Calculated properties

| Crystal | Symmetry | Case | Method | Remark | Result |
|---|---|---|---|---|---|
| single Pd adatom on a free-standing pristine 1H-WSe₂ monolayer | - | - | r²SCAN+rVV10 | this method missed its lab check | binding energy at the global-minimum site with respect to the free atom, positive if bound 2.26 eV; transition-state energy relative to the isolated atom, for passage through the sheet 1.55 eV; energy change on moving one Pd atom from the bulk to its most stable site 2.18 eV; energy relative to bulk Pd at the transition state for passing through 5.98 eV |
| bare Ru(0001) | - | reaction Ru(dmbd)(CO)3 → C9H9O3Ru* + H* (dissociative adsorption; dmbd = 2,3-dimethylbutadiene), 1.01 nm² cell | r²SCAN+rVV10 | not checked against measurements | adsorption energy before reaction (negative if bound) -3.99 eV |
| transfer of one hydrogen atom from adsorbed HN(CH₃)₂ to the Mo/N-terminated β-Mo₂N(001) surface to leave adsorbed N(CH₃)₂ | - | - | RPBE//rev-vdW-DF2 | not checked against measurements | ΔE_rxn (species adsorbed separately) 0.18 eV |
| zinc-blende InP | F-43m | Sb on P's site, neutral | PBEsol (partly with r²SCAN force constants) + T-matrix and Boltzmann transport | the same calculation in r2SCAN missed its lab check | κ_L at 300 K with 1 × 10¹⁷ defects/cm³ 50.8 W m-1 K-1; 300 K lattice thermal conductivity at a defect density of 1E18 cm-3 48.6 W m-1 K-1; κ_L at 300 K with 1 × 10¹⁹ defects/cm³ 38.7 W m-1 K-1; k_ph (300 K, defect conc. 1e20 cm⁻³) 23.4 W m-1 K-1; κ_lat(300 K) at a defect concentration of 1×10²¹ cm⁻³ 11.6 W m-1 K-1 |
| fluorine-modified amorphous Al₂O₃ (bare starting surface, 0.9 substitutions/nm², each replacing one O with 2 F) | - | reaction O(surface) + 2 HF(g) → 2 F(surface) + H2O(g), A = 1.11 nm² per surface cell | RPBE//r²SCAN+rVV10 | not checked against measurements; a rebuilt layer, which a real surface needn't reach; one patch of a glass that a learned potential made; the slab may be too thin | cumulative average reaction energy up to this coverage, starting from zero -2.41 eV |
| single As dopant replacing a host atom 2.5 Å under the Cu(110) surface | - | - | BEEF-vdW on rescaled rev-vdW-DF2 geometries | the same calculation in rev-vdW-DF2 missed its lab check on pure metals | formation energy of substitutional As at the Cu site relative to AsH₃(g) − 3/2 H₂(g) and Cu(s) -0.35 eV; energy of segregation from the corresponding site 3.7 Å deep to this site (negative if favorable) 0.05 eV |
| W_6 cluster on TiN(111) with O at 100% of the next-layer N sites | - | most stable configuration found, no reaction with the surface | PBEsol | the same calculation in r2SCAN+rVV10 missed its lab check; rests on an intact structure that is metastable against reacting with the surface; an idealized termination | E_frag (4 + 2 atoms, fragments adsorbed) 4.41 eV; E_frag (3 + 3 atoms, fragments adsorbed) 4.14 eV |
| amorphous InGaZnO4 (cooled at 270 K/ps) | - | O atom (neighbours Zn at 1.91 Å (which has 4 O), Zn at 1.95 Å (3 O), Zn at 2.05 Å (4 O), In at 2.23 Å (5 O); 2.68 Å from the defect) at an O vacancy (charge 0; the missing O was bonded to 2 In, 1 Ga and 1 Zn; nearest metals Ga at 1.6 Å, In at 1.9 Å, Zn at 2.0 Å, In at 2.3 Å and In at 3.6 Å) | r²SCAN with half a core hole | such values missed their lab check; a learned potential made the glass | ΔE_onset (O K-edge XAS, relative to the same atom without the defect) -0.22 eV; E_centroid(with defect) − E_centroid(without defect) for the same atom's O K-edge absorption -0.15 eV |
| SiF₃N(CH₃)₂ adsorbed on the (101̄2) facet of NbSi₂ with Si as the terminating layer | - | - | detailed balance with unit sticking on optB88-vdW//rev-vdW-DF2 | the same calculation in rev-vdW-DF2 missed its lab check on binding energies | log₁₀ of the desorption rate coefficient in s⁻¹ at 200 °C 11.0; log₁₀ of the desorption rate coefficient in s⁻¹ at 300 °C 12.0; log₁₀ of the desorption rate coefficient in s⁻¹ at 400 °C 12.7 |
| wurtzite GaN with Er on 8.33% of the cation sites | - | stress-free, one quasi-random Ga44Er4N48 cell | r²SCAN | not checked against measurements | kt² 2.9 % |
| AlN | - | Nᵢ, charge 0, spin 1/2, about Cs symmetry, nucleus: Al with 4 N at 1.84 to 1.88 Å, 2.56 Å from the atom with the most spin, mean of 2 alike | DD-PBE0 on HSE06 geometries | - | ²⁷Al quadrupolar coupling constant 8.32 MHz; Voronoi atomic spin population ρ 0.022 electrons |
| bare C54-phase TiSi₂(001) | - | surface Ti atom (bonded to H and 8 Si; level with the adsorbate-free surface's top heavy atom) beside intact adsorbed AlEt3, adsorbed at a surface density of 0.64 × 10¹⁴ per cm² | RPBE ΔSCF on r²SCAN+rVV10 geometries | its lab check passed, but had no case like this; the thin slab distorts; the surface is metastable, as it has a lower form | Ti 2p3/2 relative binding energy (substrate line set to zero) 0.46 eV |
| gaseous AuMe2(PMe3) | - | name: dimethyl(trimethylphosphine)gold | ωB97M-V//ωB97X-D3(BJ) | not checked against measurements | ionisation energy (vertical) 6.27 eV; adiabatic ionization energy 5.83 eV; vertical electron affinity (VEA) 0.46 eV; adiabatic electron affinity EA_ad (anion fragments into a weakly bound complex) 2.03 eV; vertical detachment energy of the anion (weakly bound fragments) 3.70 eV |
| indium zinc oxide (amorphous, 1 In per 1 Zn) | - | Zn atom (neighbours O at 1.96, 1.97 and 2.01 Å; H at 1.75 Å; nearest metal Zn at 2.74 Å; 1.75 Å from the defect) at an O vacancy holding one H (charge +1; as H on metal; the missing O was bonded to 1 In and 3 Zn; nearest metals Zn at 1.9 Å, Zn at 2.0 Å, Zn at 2.2 Å, In at 2.4 Å and Zn at 3.0 Å) | HSE06 on r²SCAN geometries | such values missed their lab check; a learned potential made the glass | C_Q (e²qQ/h) of ⁶⁷Zn 25.3 MHz; electric-field-gradient (EFG) asymmetry η 0.64 |
| dissociation of adsorbed MoOI₄ into adsorbed MoI₄ and O on Mo(321) | - | - | rev-vdW-DF2 | this method puts whole depositions too far uphill | ΔE_rxn (species adsorbed separately) -0.22 eV |
| low-cristobalite SiO₂(101) (single-silanol coverage: 4.9 nm⁻²) | - | band of the Si-O stretch of O bonded to Ga and Si (one mode per cell) at the reacting site after the step O-H* + GaMe3 → O-GaMe2* + CH4, A_cell = 1.6 nm² | r²SCAN+rVV10 | such values missed their lab check in r2SCAN+rVV10; the product may have lower forms | ω_harm 1026 cm-1; harmonic wavenumber after deuteration (H → D) 1026 cm-1 |
| a regular O atom near the interface of amorphous Al2O3 on β-Ga2O3(-201) | - | 1.4 Å into the amorphous Al2O3 from interface 1, total charge +1, reaction: O-H → H on another O, sought towards the channel's middle | r²SCAN + transition-state theory with a kT/h prefactor | one path at one site in one model; not checked against measurements | log10 of the reverse-reaction rate per second with zero-point vibrational energy correction, 125 °C 8.4; log10 of the reverse-reaction rate per second with zero-point vibrational energy correction, 400 °C 10.5 |
| gas-phase dissociative electron attachment e⁻ + WOCl4(OMe2) → WOCl3(OMe2)⁻ + Cl | - | - | ωB97M-V//ωB97X-D3(BJ) | not checked against measurements; far from the other functionals; a ground state's spin is unsure | thermochemical threshold E_th(0 K) 0.68 eV |
| amorphous multicomponent oxide with In, Ga and Zn cations in a mole ratio of 1:3:2 | - | O atom (bonded to 2 In, 1 Ga and 1 Zn; 3.35 Å from the defect) at interstitial H (charge -1; as H on metal; nearest metals Zn at 1.6 Å, In at 2.1 Å, Ga at 2.4 Å, Ga at 3.1 Å and Ga at 3.2 Å) | r²SCAN | not checked against measurements; a learned potential made the glass; usually not the lowest form at this charge; includes a lasting rearrangement of the glass; without the cell's charged background, about 0.2 eV higher per unit of positive charge; with the core hole its sign may differ | O 1s BE shift (initial state only) vs. mean O BE of the defect-free film 0.35 eV; O 1s BE shift (initial state only, same atom, defective minus pristine) -0.03 eV |
| TiN(001)/m-HfO₂(010)/TiN(001) stack with 7.5 extra O atoms per nm² | - | O atom (bonded to 2 Ti at 1.73 to 2.19 Å and 1 Hf at 2.10 Å; 3.0 Å from the defect's centre; 2.1 Å into the monoclinic HfO2(010) from the electrode's outer plane) at Al on Hf's site (3.4 Å into the monoclinic HfO2(010) from the electrode's outer plane) in a stack | LAK ΔSCF on r²SCAN geometries | atoms' shifts narrowly missed their lab check; one small model of the interface; the shift's zero is unsure by a few tenths of an eV | O 1s XPS chemical shift relative to the average binding energy 3–5.5 Å from the metal electrode in defect-free monoclinic HfO₂(010) -0.89 eV |
| trivalent Si center back-bonded to two Si atoms and one O atom near the interface of Si(001)/SiO₂/HfO₂ | - | 0.5 Å into the Si from interface 4, the lower (001) face of Si against SiO2, total charge 0, reaction: Si• + H2 → Si-H + H | LC-ωPBE + transition-state theory with a kT/h prefactor | one path at one site in one model; the released atom ends up bonded, not free; the same calculation in HSE06 missed its lab check | log10 of the ZPE-corrected forward rate constant in s⁻¹ at 125 °C 2.2; log10 of the ZPE-corrected forward rate constant in s⁻¹ at 400 °C 6.8 |
| amorphous multicomponent oxide with In, Ga and Zn cations in a mole ratio of 3:1:1 | - | O atom (neighbours Zn at 2.18 Å (which has 5 O), In at 2.18 Å (5 O), In at 2.19 Å (6 O), In at 2.41 Å (5 O); 3.36 Å from the defect) at an O vacancy holding one H (charge -1; as H on metal; the missing O was bonded to 3 In and 1 Ga; nearest metals Ga at 1.4 Å, In at 2.0 Å, In at 2.5 Å, In at 3.6 Å and Ga at 3.9 Å) | r²SCAN | not checked against measurements; a learned potential made the glass; metals trap two of the electrons, and in HSE06 such forms are almost never as stable as charge +1; without the cell's charged background, about 0.2 eV higher per unit of positive charge; with the core hole its sign may differ | O 1s BE shift (initial state only) vs. mean O BE of the defect-free film 0.07 eV; O 1s BE shift (initial state only, same atom, defective minus pristine) 0.46 eV |
| bixbyite In₂O₃ | - | substitutional vanadium impurity at the In site, global-minimum configuration found for each charge state | HSE06 | the supercell may bias an open shell's anisotropy; not checked against measurements | (+2/+1) charge transition level above the VBM at -1.5% hydrostatic volume change 1.485 eV; (+2/+1) charge transition level above the VBM at +1.5% hydrostatic volume change 1.589 eV; ε(+2/+1) − E_VBM at -2% (001) biaxial strain, lowest-energy orientation 1.461 eV; ε(+2/+1) − E_VBM at +2% (001) biaxial strain, lowest-energy orientation 1.619 eV; Fermi level above E_V at which the stable charge state changes between +2 and +1, for the lowest-energy defect orientation at -1% strain under uniaxial stress along [110] 1.531 eV; Fermi level above E_V at which the stable charge state changes between +2 and +1, for the lowest-energy defect orientation at +1% strain under uniaxial stress along [110] 1.565 eV |
| amorphous HfO₂ surface with an OH density of 6.7 nm⁻² | - | reaction O-H* + Hf(NMe2)4 → O-Hf(NMe2)3* + HNMe2 (Hf(NMe2)4 = tetrakis(dimethylamido)hafnium), 1.19 nm² supercell, gas pressure 10 Pa | transition-state theory on ωB97M-V//r²SCAN+rVV10 | r2SCAN+rVV10 missed its lab check on sticking probabilities; a lower path may exist; one patch of a glass that a learned potential made; with estimated vibrations | log10 of the back-reaction rate constant in s⁻¹ at 250 °C 1.2; log10 of the reactive sticking probability at 250 °C 0.0 |
| orthorhombic TiSi | Pnma | V(Ti) | RPBE + transition-state theory with r²SCAN vibrations | the same calculation in r2SCAN missed its lab check on diffusion in compounds | base-10 logarithm of the b-axis defect diffusivity in cm²/s at 300 °C -26.1 |
| reaction Al(N(CH3)2)2(iPr-amd)* → Al(N(CH3)2)2* + iPr-amd* on Al/Co-terminated CoAl(110) | - | iPr-amd: N,N'-diisopropylacetamidinate | rev-vdW-DF2 | this method missed its lab check | energy barrier for the surface reaction from the adsorbed initial state 0.16 eV; energy of the activated complex relative to the reactant in the gas phase -1.82 eV |
| Mn adatom (single atom) on defect-free freestanding graphene | - | - | RPBE on r²SCAN+rVV10 geometries | not checked against measurements; assumes that the spin changes freely | ΔE‡ for passage through the sheet, relative to the landing site 7.13 eV |
| free-standing (001) slab of polar orthorhombic (Pca21) Hf₀.₅Zr₀.₅O₂ with 4 cation layers | - | spontaneous polarization along c, Hf and Zr on alternating atomic planes, 1 × 2 lateral cell, positive face gains and negative face loses 1 O²⁻ per 53 Å² | r²SCAN+rVV10 | not checked against measurements; it may have no barrier to the lower form; only metastable | ⟨M–O⟩ bond length of 2-coordinated O at the negative polar (P⁻) termination 2.00 angstrom; avg. O Bader charge (bound to 2 cations, negative polar face) -1.23 e; ⟨M–O⟩ bond length of 3-coordinated O at the negative polar (P⁻) termination 2.16 angstrom; avg. O Bader charge (bound to 3 cations, negative polar face) -1.33 e; ⟨M–O⟩ bond length of 4-coordinated O at the negative polar (P⁻) termination 2.20 angstrom; avg. O Bader charge (bound to 4 cations, negative polar face) -1.37 e |
| reactant complex of the gas-phase abstraction Pt(CH3)2(cod) + OH → Pt(CH2)(CH3)(cod) + H2O | - | doublet; cod: 1,5-cyclooctadiene | ωB97X-D3(BJ) | - | scissile C–H bond distance 1.10 angstrom; Mayer bond order for the carbon–hydrogen bond that undergoes cleavage in the reaction 0.94; distance between the O and H atoms that become bonded in the reaction 2.66 angstrom; Mayer bond order of the O–H bond formed in the reaction 0.00 |
| gas-phase reaction AuBr → Au + Br | - | - | a collision-limit estimate on ωB97M(2)//PBE0-D3(BJ) | not checked against measurements | log10(k∞,max/s⁻¹) at 200 °C -13.8; log10(k∞,max/s⁻¹) at 300 °C -8.8; log10(k∞,max/s⁻¹) at 400 °C -5.4 |
| fluorosilicate glass (SiOF) with 7% F (modelled as Si36F8O68) | - | reaction Si-F + H2O → Si-OH + HF of one molecule with one Si-F bond, at one 1.58 Å bond picked as typical, with the attacked Si bonded to F at 1.58, O at 1.60, O at 1.62 and O at 1.62 Å, and the leaving F to 1 Si | rev-vdW-DF2 on r²SCAN+rVV10 geometries | not checked against measurements; the glass is a bond-switching model | initial-state energy (molecule next to the bond) referenced to the free gas and the bare glass -0.39 eV |
| 4H-SiC | - | Fᵢ-Oᵢ, 4H polytype, charge -1, Cs symmetry, local vibrational mode: the only one, an asymmetric C-O-Si stretch | r²SCAN | - | mode kinetic energy fraction on the defect O 0.56; mode KE fraction on one C (1.43 Å from defect O) 0.36; mode KE fraction on one Si (1.63 Å from defect O) 0.04; vibration angle of the defect's O atom with respect to the c-axis 5 degrees |